Computed values

We ran r²SCAN on vacancy-compensated Sb-doped Pca2₁ Hf0.5Zr0.5O2, Sb on 6.25% of cation sites and vacancies on 1.56% of O sites (stress-free, one quasi-random Hf15Zr15Sb2O63 cell, single domain, axis 1 the long one and 3 along the polarization as counted from fluorite) (remark: not checked against measurements) and found that its C11 is 340 GPa, its C22 is 362 GPa, its C33 is 362 GPa, its C23 is 118 GPa, its C13 is 102 GPa and its C12 is 133 GPa.